Computed values

| Compound | Symmetry | Case | Theory | Result |
|---|---|---|---|---|
| KMnBr6 | R-3 | on the lattice of KReBr6 | PBEsol+DMFT | largest lasting moment of a d shell in the paramagnet 3.331 μB; largest instantaneous moment of a d shell 3.548 μB |
| MgMnRu4Ga2 | P4/mmm | - | PBEsol+DMFT | largest lasting moment of a d shell in the paramagnet 2.778 μB; largest instantaneous moment of a d shell 3.117 μB |
| CaMgCoGa2 | No. 123 | - | PBEsol+DMFT | largest lasting moment of a d shell in the paramagnet 0.206 μB; largest instantaneous moment of a d shell 1.310 μB; mass enhancement of the quasiparticles 1.200 |
| HfMnIrSn | No. 216 | - | PBEsol+DMFT | largest lasting moment of a d shell in the paramagnet 0.629 μB; largest instantaneous moment of a d shell 1.912 μB; mass enhancement of the quasiparticles 1.698 |
| Ti2ZnN | No. 166 | +0.8% [1-100] uniaxial strain | PBEsol+DMFT | largest lasting moment of a d shell in the paramagnet 0.119 μB; largest instantaneous moment of a d shell 1.577 μB; mass enhancement of the quasiparticles 1.187 |
| NbMo3 | No. 71 | - | PBEsol+DMFT | largest lasting moment of a d shell in the paramagnet 0.082 μB; largest instantaneous moment of a d shell 1.761 μB; mass enhancement of the quasiparticles 1.095 |
| NiPbH6 | No. 166 | - | PBEsol+DMFT | largest lasting moment of a d shell in the paramagnet 0.043 μB; largest instantaneous moment of a d shell 1.001 μB |
| FeNi5 | No. 65 | - | PBEsol+DMFT | largest lasting moment of a d shell in the paramagnet 2.486 μB; largest instantaneous moment of a d shell 2.725 μB |
| MnAl2 | No. 123 | - | PBEsol+DMFT | largest lasting moment of a d shell in the paramagnet 1.124 μB; largest instantaneous moment of a d shell 2.177 μB; mass enhancement of the quasiparticles 2.522 |
| AuCoS2 | No. 13 | - | PBEsol+DMFT | largest lasting moment of a d shell in the paramagnet 0.000 μB; largest instantaneous moment of a d shell 1.268 μB; mass enhancement of the quasiparticles 1.155 |
| La3Fe2O3P2 | No. 139 | strained +1.5% in shear between [100] and [001] | PBEsol+DMFT | largest lasting moment of a d shell in the paramagnet 0.223 μB; largest instantaneous moment of a d shell 1.570 μB; mass enhancement of the quasiparticles 1.265 |
| CoRu5Sn6 | No. 12 | - | PBEsol+DMFT | largest lasting moment of a d shell in the paramagnet 0.976 μB; largest instantaneous moment of a d shell 1.564 μB; mass enhancement of the quasiparticles 1.921 |
| MnRuRhGa | No. 160 | - | PBEsol+DMFT | largest lasting moment of a d shell in the paramagnet 3.355 μB; largest instantaneous moment of a d shell 3.571 μB |
| FePd6Ru | No. 123 | - | PBEsol+DMFT | largest lasting moment of a d shell in the paramagnet 2.980 μB; largest instantaneous moment of a d shell 3.087 μB |
| VZr3Se5Te3 | No. 156 | - | PBEsol+DMFT | largest lasting moment of a d shell in the paramagnet 1.721 μB; largest instantaneous moment of a d shell 2.357 μB; mass enhancement of the quasiparticles 2.728 |
| MnCu4ZnAlGa | No. 123 | - | PBEsol+DMFT | largest lasting moment of a d shell in the paramagnet 3.155 μB; largest instantaneous moment of a d shell 3.364 μB |
| LaRuMnSi2 | No. 119 | - | PBEsol+DMFT | largest lasting moment of a d shell in the paramagnet 2.482 μB; largest instantaneous moment of a d shell 2.918 μB |
| HfFeGe | No. 194 | - | PBEsol+DMFT | largest lasting moment of a d shell in the paramagnet 0.734 μB; largest instantaneous moment of a d shell 1.908 μB; mass enhancement of the quasiparticles 1.747 |
| FeZn13 | No. 12 | - | PBEsol+DMFT | largest lasting moment of a d shell in the paramagnet 0.314 μB; largest instantaneous moment of a d shell 1.640 μB; mass enhancement of the quasiparticles 1.228 |
| Mn2NiAu3 | No. 65 | constrained to the Mn2PdAu3 lattice | PBEsol+DMFT | largest lasting moment of a d shell in the paramagnet 3.875 μB; largest instantaneous moment of a d shell 3.960 μB |
| Fe4CoGa5 | No. 123 | +1% biaxial strain parallel to (001) | PBEsol+DMFT | largest lasting moment of a d shell in the paramagnet 0.744 μB; largest instantaneous moment of a d shell 1.829 μB; mass enhancement of the quasiparticles 1.829 |
| SrMnSb2 | No. 129 | - | PBEsol+DMFT | largest lasting moment of a d shell in the paramagnet 4.687 μB; largest instantaneous moment of a d shell 4.722 μB |
| Fe3SnTe2 | No. 194 | - | PBEsol+DMFT | largest lasting moment of a d shell in the paramagnet 2.324 μB; largest instantaneous moment of a d shell 2.614 μB |
| VRu3 | Pm-3m | - | PBEsol+DMFT | largest lasting moment of a d shell in the paramagnet 0.160 μB; largest instantaneous moment of a d shell 1.831 μB; mass enhancement of the quasiparticles 1.218 |